Calculations on one H2 molecule in Si44N62H26 model of a-SiN:H with 20% hydrogen content (at rest in the lowest-energy site of one cell, centered 2.2 Å from the nearest atom of the pristine glass, shortest H–H contact 2.15 Å) with r²SCAN+rVV10 (remark: the glass is a bond-switching model) yield a total Bader charge of the molecule of -0.02 e, a bond distance within the molecule of 0.747 angstrom, a maximum host-atom displacement of 0.11 angstrom and a distortion energy of the glass matrix of 0.02 eV.
Calculations on Ga in place of one Al atom 5.3 Å below the Al-terminated Al3Ta(110) surface with BEEF-vdW on rescaled rev-vdW-DF2 geometries (remark: the same calculation in rev-vdW-DF2 missed its lab check on pure metals) yield a substitution energy of Ga for Al (Ga referenced to gas-phase GaH3 minus 3/2 H2, Al to solid Al) of -1.08 eV.
With RPBE on r²SCAN+rVV10 geometries, we obtain for a lone Cd atom on free-standing graphene with a triangular tetravacancy (central C and its three neighbours missing) singly H-terminated at its 6 rim sites (remark: not checked against measurements; assumes that the spin changes freely) an energy barrier for passing through the monolayer from the landing site of 2.73 eV.
With transition-state theory on r²SCAN+rVV10, we obtain for the reaction O-H* + Mo(NMe2)4 → O-Mo(NMe2)3* + HNMe2 (Mo(NMe2)4 = tetrakis(dimethylamido)molybdenum) on OH-covered wurtzite CoO(0001) (5.7 bridging OH/nm²) as a model for the native oxide on Co (surface cell area 1.40 nm², p = 10 Pa) (remark: this method missed its lab check on sticking probabilities; a spin crossing wasn't calculated) a log10 kr (reverse reaction, kr in s⁻¹) at 250 °C of 5.8 and a log10 of the reaction probability at 250 °C of 0.0.
With rev-vdW-DF2//r²SCAN+rVV10, we obtain for the reaction SiHCl(g) → SiHCl* (addition to dangling bonds; the Si atom bridges the two sites) at two neighbouring atoms of a step's edge (bare C and bare C) on 4H-SiC(0001) with bilayer-height steps and H termination away from the reaction site (2.62 nm² simulation cell) (remark: r2SCAN+rVV10 missed its lab check on barriers; a spin crossing wasn't calculated) a transition-state energy relative to the adsorbed state of 0.04 eV, a TS energy vs. separated reactants of -3.22 eV and an Ea,rev of 0.28 eV.
Calculations on an unsupported (110) nanosheet comprising 8 cationic layers of m-ZrO2 (P21/c) (-3% in-plane biaxial strain, unpassivated) with one-shot HSE06 on r²SCAN+rVV10 orbitals and geometries (remark: this method missed its lab check; the k-mesh can miss a band edge) yield an IE from the bulk valence band edge (two-face mean) of 7.05 eV.
Calculations on the reaction cyclo[CH2CH2CH2CH2CH2]* → cyclo[CH2CH2CH2CH2CH]* + H* on Si-terminated C49-TiSi2(021) (axes a < c < b) with rev-vdW-DF2 (remark: this method missed its lab check) yield a forward activation barrier from the adsorbed reactant of 1.33 eV and a TS energy vs. gas-phase reactant of 0.95 eV.
With LAK on r²SCAN geometries, we obtain for an O atom (bonded to 3 In and 1 Ga; 2.66 Å from the defect) at an O vacancy (charge 0; the missing O was bonded to 3 In; nearest metals In at 1.7 Å, In at 1.8 Å, In at 2.2 Å, In at 3.2 Å and Ga at 3.6 Å) in non-crystalline In–Ga–Zn oxide with [In]:[Ga]:[Zn] = 3:1:1 (remark: such values missed their lab check; a learned potential made the glass) a ¹⁷O quadrupolar coupling constant C_Q of 2.39 MHz.
With r²SCAN+rVV10, we obtain for the band of the Hf-O stretch of OH bonded to two Hf (mixed with the skeletal bend at Hf bonded to three Cl and three O; one mode per cell) at the reacting site after the step O-H* + HfCl4 → O-HfCl3* + HCl on (-111) facet of monoclinic HfO2 hydroxylated to 2.3 terminal and 2.3 bridging OH sites per nm² (slab model with a cell area of 1.3 nm²) (remark: the product may have lower forms) an average length of the stretching bonds of 2.146 angstrom and an axial component of the bond's Cartesian interatomic force constant of 6.4 eV/Å².
Calculations on the reaction SiH4(g) + Cl* → H* + SiH3Cl(g) (exchange with a surface group; the two bonds swap partners) at a surface Si atom on chlorine-covered silicon (111) surface (1.15 nm² simulation cell) with r²SCAN+rVV10 (remark: not checked against measurements) yield an adsorption energy prior to reaction, negative for binding of -0.14 eV, an energy of the separated products relative to the separated reactants of -0.04 eV, an energy of reaction from isolated reactants to adsorbed products, before any product desorbs of -0.26 eV and a product desorption energy of 0.22 eV.
With r²SCAN (VASP), we obtain for Sc on Al's site at the antiphase boundary on (111) in Al3Sc (Pm-3m) (with a shift of 1/2[1-10], relative to its site in the bulk) (remark: not checked against measurements) a site energy at 1.1 Å from the fault center with 8 Al and 4 Sc neighbors of -0.260 eV, a site energy at 1.1 Å from the fault center with 9 Al and 3 Sc neighbors of -1.380 eV, a site energy at 3.5 Å from the fault center with 4 Sc and 8 Al neighbors of -0.043 eV and a site energy at 10.6 Å from the fault center with 4 Sc and 8 Al neighbors of -0.006 eV.
Calculations on SiI2CH2CHCH2* dissociation into CH2CHCH2* and SiI2* on the Co/Si-terminated CoSi(100) surface with rev-vdW-DF2 (remark: close to its periodic image, so may depend on the cell's size) yield a stretched C-Si bond length in the TS geometry (bond breaking) of 2.50 angstrom, an absolute value of the transition-state imaginary frequency, frozen slab of 144 cm⁻¹, a q_Bader(ads) at the TS of -0.45 e and a ZPE difference between transition state and initial state of -0.03 eV.
Calculations on Cu_i in YAG (yttrium aluminium garnet) (#230) with DD-RSH-CAM (remark: a lower state may be missing; this method missed its lab check on levels) yield a ZPL energy for hole capture by the +1 charge state of 4.30 eV, a Franck–Condon shift for hole capture at charge +1 of 1.92 eV, a mean phonon energy ħω for hole capture at q = +1 of 56 meV, a classical activation energy for non-radiative capture of a hole by the defect with charge +1 of 0.73 eV, a peak emission energy Eem for hole capture at charge +1 (if radiative) of 2.37 eV and an emission linewidth at 300 K for hole capture by the +1 charge state of 0.86 eV.
Calculations on layered hexagonal AlN doped with 16.7 cat% La, held flat (film constrained in plane to the (0001) net of the wurtzite phase, equibiaxial strain -2%, alloy modeled by one Al40La8N48 SQS) with DFT-LDA (remark: the same calculation in HSE06 missed its lab check) yield a calculated band gap (counting any defect levels) of 1.58 eV.
With rev-vdW-DF2, we obtain for the dissociation step *Mo(C2H5)F3 → *MoF3 + *C2H5 on the (110) facet of Mo (remark: this method puts whole depositions too far uphill) a ΔEr (each adsorbed species calculated separately) of -0.32 eV.
Calculations on the initial uptake of tetrakis(dimethylamido)hafnium after the inhibitor butanethiol (100 Pa; a layer with a one-molecule gap in each cell wherever it stays) on bare TiN(100) surface versus an amorphous HfO2 surface with 6.7 OH per nm² (gas-phase precursor at a pressure of 10 Pa) with transition-state theory on r²SCAN+rVV10 (no better than guessing on published processes) (remark: this method missed its lab check on sticking probabilities; first steps on ideal surfaces, not a film's selectivity; one patch of a glass that a learned potential made; the limits are for a further step that takes 1 s or no time; this approach missed its lab check on selectivity; uptake on HfO2 is rough; uptake on TiN(100) may be too low) yield a log₁₀ of uptake rate on TiN(100) over HfO2 (lower limit, 150 °C) of -43.7, a log₁₀ of uptake rate on TiN(100) over HfO2 (lower limit, 250 °C) of -37.3, an upper bound on log10(r_TiN(100)/r_HfO2) at 150 °C of -41.8 and an upper bound on log10(r_TiN(100)/r_HfO2) at 250 °C of -35.8.
Calculations on a Cl atom (in AlCl2; bonded to Al) of reacted AlCl3 (split into AlCl2 (on Ru) and Cl (on Al and Ru)) on pristine RuAl(110) (coverage = 1.00/nm2) with RPBE ΔSCF on r²SCAN+rVV10 geometries (remark: not checked against measurements; other products may be lower) yield a Cl 2p3/2 core-electron binding energy shift (ΔCEBE) relative to Cl bound to Al in an isolated AlCl3 molecule once the adsorbate-free substrate's work function is added of -3.28 eV.
Calculations on Nb5B6 (Cmmm) with r²SCAN+rVV10//rev-vdW-DF2 (remark: not checked against measurements) yield a free energy of formation at 200 °C from harmonic phonons of -0.846 eV/atom, a free energy of formation at 300 °C from harmonic phonons of -0.842 eV/atom and a free energy of formation at 400 °C from harmonic phonons of -0.838 eV/atom.
Calculations on a Zn atom (bonded to 4 O; 3.37 Å from the defect) at an O vacancy (charge 0; the missing O was bonded to 4 Zn; nearest metals Zn at 1.5 Å, Zn at 1.8 Å, Zn at 1.9 Å, Zn at 2.8 Å and Zn at 3.3 Å) in non-crystalline In–Ga–Zn oxide with [In]:[Ga]:[Zn] = 1:1:4 with r2SCAN meta-GGA (remark: not checked against measurements; a learned potential made the glass; with the core hole its sign may differ) yield a Zn 1s XPS binding energy shift (initial-state approximation) referenced to the mean of all Zn sites in the defect-free film of 0.24 eV and an initial-state ΔBE(Zn 1s) vs. the same atom without the defect of -0.01 eV.
Calculations on the gas-phase ion-pair formation e⁻ + (SiMeCl2)2 → CH3SiCl2SiCl2⁻ + CH3⁺ + e⁻ (parent molecule: 1,1,2,2-tetrachloro-1,2-dimethyldisilane) with CCSD(T)//ωB97X-D3(BJ) (remark: not checked against measurements) yield a thermochemical threshold Eth(0 K) of 10.76 eV.
Calculations on O vacancy in the vicinity of the a-InGa3Zn2O8/a-Al2O3 interface (at a depth of 1.9 Å in amorphous Al2O3 from interface 1, with 2 Al and 1 Ga nearest neighbors) with TASK (remark: one site in one model; a metastable level in HSE06; the same calculation in HSE06 missed its lab check) yield a +1/0 CTL referenced to the VBM of amorphous InGa3Zn2O8 of 2.34 eV.
With ωB97M-V without VV10//ωB97X-D3(BJ), we obtain for gaseous nPrNH2 (name: propylamine) a permanent dipole moment of 1.40 D and a static isotropic electronic polarizability α_iso of 7.56 Å3.
Calculations on an ordered monolayer of the phosphonic acid C10H6F17O3P (R-PO(OH)2 → RPO3H* + ½ H2, R = 1H,1H,2H,2H-perfluorodecyl) on clean TiN(100) (areal density 2.8 nm⁻², 1-molecule supercell) with optB88-vdW on rev-vdW-DF2 geometries (remark: this kind of calculation missed its lab check; such changes were mostly too negative; noisy by about 0.05 eV) yield an overlayer-induced change in work function ΔW of 1.02 eV.
Calculations on a ligand-exchange intermediate for IrF6(g) + SiH(CH3)3(g) → IrHF5(g) + SiF(CH3)3(g) (quartet, whose only reacting bonds are the old Ir-F and the new Si-F) with PBE0-D3(BJ)//ωB97X-D3(BJ) (remark: not checked against measurements; strong spin-orbit coupling is left out) yield a 298 K enthalpy referenced to the isolated reactants of -73.3 kJ mol⁻¹.
Calculations on tetragonal (P42/nmc) ZrO2 with uncompensated vacancies on 3.12% of the O sites (clamped to the polar phase's (111) plane at +2% biaxial strain, in its own lowest orientation, Zr32O62 cell) with DFT-LDA (remark: not checked against measurements) yield an average high-frequency dielectric constant ε∞ of 6.16.
Calculations on a Ga atom (bonded to 5 O at 1.88 to 2.04 Å) (the higher in coupling of 2 such) in amorphous In-Ga-Zn oxide (In:Ga:Zn = 1:2:1) (defect-free, quenched sample 4) with LAK on r²SCAN geometries (remark: such values missed their lab check; a learned potential made the glass) yield a quadrupole interaction constant C_Q of the ⁷¹Ga nucleus of 14.8 MHz.
With r2SCAN meta-GGA, we obtain for the 13 O atoms (those within 4 Å of the defect) at an O vacancy holding one H (charge -1; as H on metal; the missing O was bonded to 1 In, 2 Ga and 1 Zn; nearest metals Ga at 1.8 Å, Ga at 2.1 Å, In at 2.3 Å, Zn at 2.4 Å and In at 3.7 Å) in InGaZnO4 in the amorphous phase (remark: not checked against measurements; a learned potential made the glass; metals trap two of the electrons, and in HSE06 such forms are almost never as stable as charge +1; without the cell's charged background, about 0.2 eV higher per unit of positive charge) an initial-state ⟨EB(defect) − EB(no defect)⟩ for the O 1s level of the same atoms of 0.09 eV.
Calculations on the reaction [NiCl2]2(g) + 7/5 Si2H6(g) → Ni2Si(s) + 2/5 SiHCl3(g) + 7/5 SiCl2(g) + 4 H2(g) with RPBE//rev-vdW-DF2 (remark: this method missed its lab check, putting depositions too far uphill) yield an electronic contribution to the reaction energy of -3.95 eV, a reaction free energy at 200 °C with each gas at 1 bar of -5.67 eV, a reaction free energy at 300 °C with each gas at 1 bar of -5.98 eV and a reaction free energy at 400 °C with each gas at 1 bar of -6.30 eV.
With HSE06-D3(BJ)//r²SCAN+rVV10, we obtain for the reaction Hf(CH3)* + F* + Al(CH3)3(g) → Hf(CH3)2* + AlF(CH3)2(g) at a top Hf atom (originally bonded to 6 F) on (100) HfF4 surface (in-plane supercell area: 1.52 nm2) (remark: not checked against measurements) a reaction energy of the ligand's uptake of 0.44 eV.
Calculations on migration of the Cl interstitial in aluminium arsenide (AlAs) (path: the lowest for long-range travel, charge +1) with HSE06 hybrid DFT (remark: not checked against measurements) yield a ΔP_min, lowest principal value of the transition-state elastic dipole tensor less the orientational average of the ground-state one (P > 0 for expansion) of -0.5 eV, an intermediate principal value of the saddle-point elastic dipole tensor relative to the orientation-averaged ground state (positive = expansive) of 0.3 eV and a maximum eigenvalue of the elastic dipole difference P_saddle − ⟨Pgs⟩, with ⟨ ⟩ the average over orientations (positive = expansive) of 5.0 eV.
Calculations on Sc5Pd4Si6 (#71) (r2SCAN-optimized geometry with lattice parameters a < b < c) with LAK yield a Sharvin conductance per unit area through the (111) plane of 0.256 ×10¹⁵ S/m².
Calculations on the P_Si-H_i complex in β-trisilicon tetranitride (#176) (total magnetic moment 0 μB for q = 0 and 1 μB for q = -1) with DD-r²SCAN (remark: it has rearranged away from the named sites; one charge is never the lowest (negative U); such values missed their lab check) yield a vertical emission energy for radiative electron capture at charge state 0 of 0.12 eV, an E_opt (vertical), electron photoionization to the conduction band from charge -1 of 4.12 eV, a vertical PL energy, valence band hole captured by the defect at q = -1 of 2.83 eV and a Franck-Condon photoionization energy for hole release from charge 0 of 6.83 eV.